1. cubic perovskite KMgH3, n-type carriers: r2SCAN with spin–orbit coupling Seebeck coefficient at 900 K (doping 1e+18 per cm³) -509 μV/K, Seebeck coefficient at 900 K (doping 1e+19 per cm³) -313 μV/K, Seebeck coefficient at 900 K (doping 1e+20 per cm³) -136 μV/K
2. CsCuF4 (I4/mcm), positive charge carriers (holes): r2SCAN with spin–orbit coupling (remark: The holes are so heavy that they may hop rather than move in bands, which the calculation assumes) Seebeck coefficient at 900 K (doping 1e+18 per cm³) 893 μV/K, Seebeck coefficient at 900 K (doping 1e+19 per cm³) 696 μV/K, Seebeck coefficient at 900 K (doping 1e+20 per cm³) 498 μV/K, Seebeck coefficient at 900 K (doping 1e+21 per cm³) 299 μV/K
3. Ba2SrTi3O9 (Cmm2), positive charge carriers (holes): r2SCAN with spin–orbit coupling Seebeck coefficient at 900 K (doping 1e+18 per cm³) 776 μV/K, Seebeck coefficient at 900 K (doping 1e+19 per cm³) 578 μV/K, Seebeck coefficient at 900 K (doping 1e+20 per cm³) 381 μV/K, Seebeck coefficient at 900 K (doping 1e+21 per cm³) 194 μV/K
4. MgGe2Se3 (Immm), positive charge carriers (holes): r2SCAN with spin–orbit coupling (remark: The undoped crystal's own electrons and holes change the coefficient by 10 μV/K or more up to 10¹⁹ per cm³ at 900 K, and the second set's often at heavier doping and lower temperature too. Those values hang on the gap, and on giving electrons and holes the same relaxation time. r2SCAN usually makes a gap too narrow. HSE06 gives these bands a gap of 0.88 eV) Seebeck coefficient at 900 K (doping 1e+18 per cm³) 178 μV/K, Seebeck coefficient at 900 K (doping 1e+19 per cm³) 335 μV/K, Seebeck coefficient at 900 K (doping 1e+20 per cm³) 180 μV/K, Seebeck coefficient at 900 K (doping 1e+21 per cm³) 94 μV/K
5. hexagonal Rb3Sb (P63/mmc), positive charge carriers (holes): HSE06 with spin–orbit coupling Seebeck coefficient at 900 K (doping 1e+18 per cm³) -278 μV/K, Seebeck coefficient at 900 K (doping 1e+19 per cm³) -192 μV/K, Seebeck coefficient at 900 K (doping 1e+20 per cm³) 365 μV/K, Seebeck coefficient at 900 K (doping 1e+21 per cm³) 211 μV/K
6. Bi4Se3S3 (Pmc21), electrons: HSE06 with spin–orbit coupling Seebeck coefficient at 900 K (doping 1e+18 per cm³) -599 μV/K, Seebeck coefficient at 900 K (doping 1e+19 per cm³) -418 μV/K, Seebeck coefficient at 900 K (doping 1e+20 per cm³) -224 μV/K, Seebeck coefficient at 900 K (doping 1e+21 per cm³) -69 μV/K
7. LuNbO4 (C2/m), positive charge carriers (holes): r2SCAN with spin–orbit coupling (remark: The holes are so heavy that they may hop rather than move in bands, which the calculation assumes) Seebeck coefficient at 900 K (doping 1e+18 per cm³) 879 μV/K, Seebeck coefficient at 900 K (doping 1e+19 per cm³) 681 μV/K, Seebeck coefficient at 900 K (doping 1e+20 per cm³) 482 μV/K, Seebeck coefficient at 900 K (doping 1e+21 per cm³) 284 μV/K
8. ordered Mg0.75Cd0.25Se (P-43m), positive charge carriers (holes): r2SCAN with spin–orbit coupling Seebeck coefficient at 900 K (doping 1e+18 per cm³) 758 μV/K, Seebeck coefficient at 900 K (doping 1e+19 per cm³) 560 μV/K, Seebeck coefficient at 900 K (doping 1e+20 per cm³) 364 μV/K, Seebeck coefficient at 900 K (doping 1e+21 per cm³) 183 μV/K
9. MgSnO3 (I4/mcm), positive charge carriers (holes): HSE06 with spin–orbit coupling Seebeck coefficient at 900 K (doping 1e+18 per cm³) 877 μV/K, Seebeck coefficient at 900 K (doping 1e+19 per cm³) 678 μV/K, Seebeck coefficient at 900 K (doping 1e+20 per cm³) 480 μV/K, Seebeck coefficient at 900 K (doping 1e+21 per cm³) 280 μV/K
10. Cs2KRhF6 (Fm-3m), positive charge carriers (holes): r2SCAN with spin–orbit coupling (remark: The holes are so heavy that they may hop rather than move in bands, which the calculation assumes) Seebeck coefficient at 900 K (doping 1e+18 per cm³) 882 μV/K, Seebeck coefficient at 900 K (doping 1e+19 per cm³) 684 μV/K, Seebeck coefficient at 900 K (doping 1e+20 per cm³) 485 μV/K, Seebeck coefficient at 900 K (doping 1e+21 per cm³) 288 μV/K
11. zinc-blende GaP (F-43m), positive charge carriers (holes): r2SCAN with spin–orbit coupling Seebeck coefficient at 900 K (doping 1e+18 per cm³) 678 μV/K, Seebeck coefficient at 900 K (doping 1e+19 per cm³) 480 μV/K, Seebeck coefficient at 900 K (doping 1e+20 per cm³) 285 μV/K, Seebeck coefficient at 900 K (doping 1e+21 per cm³) 115 μV/K
12. KZn(BH4)Cl2 (P21/m), n-type carriers: HSE06 with spin–orbit coupling Seebeck coefficient at 900 K (doping 1e+18 per cm³) -569 μV/K, Seebeck coefficient at 900 K (doping 1e+19 per cm³) -372 μV/K, Seebeck coefficient at 900 K (doping 1e+20 per cm³) -186 μV/K, Seebeck coefficient at 900 K (doping 1e+21 per cm³) -65 μV/K
13. YAlS3 (Pnma), positive charge carriers (holes): r2SCAN with spin–orbit coupling Seebeck coefficient at 900 K (doping 1e+18 per cm³) 686 μV/K, Seebeck coefficient at 900 K (doping 1e+19 per cm³) 488 μV/K, Seebeck coefficient at 900 K (doping 1e+20 per cm³) 296 μV/K, Seebeck coefficient at 900 K (doping 1e+21 per cm³) 131 μV/K
14. KMgBO3 (P213), n-type carriers: r2SCAN with spin–orbit coupling Seebeck coefficient at 900 K (doping 1e+18 per cm³) -557 μV/K, Seebeck coefficient at 900 K (doping 1e+19 per cm³) -360 μV/K, Seebeck coefficient at 900 K (doping 1e+20 per cm³) -175 μV/K
15. SrY2O4 (Cmcm), holes: HSE06 with spin–orbit coupling Seebeck coefficient at 900 K (doping 1e+18 per cm³) 835 μV/K, Seebeck coefficient at 900 K (doping 1e+19 per cm³) 636 μV/K, Seebeck coefficient at 900 K (doping 1e+20 per cm³) 438 μV/K, Seebeck coefficient at 900 K (doping 1e+21 per cm³) 244 μV/K
16. SbSe2 (C2/m), electrons: r2SCAN with spin–orbit coupling (remark: The undoped crystal's own electrons and holes change the coefficient by 10 μV/K or more up to 10¹⁸ per cm³ at 900 K, and the second set's often at heavier doping and lower temperature too. Those values hang on the gap, and on giving electrons and holes the same relaxation time. r2SCAN usually makes a gap too narrow. HSE06 gives these bands a gap of 1.14 eV) Seebeck coefficient at 900 K (doping 1e+18 per cm³) -343 μV/K, Seebeck coefficient at 900 K (doping 1e+19 per cm³) -417 μV/K, Seebeck coefficient at 900 K (doping 1e+20 per cm³) -243 μV/K, Seebeck coefficient at 900 K (doping 1e+21 per cm³) -97 μV/K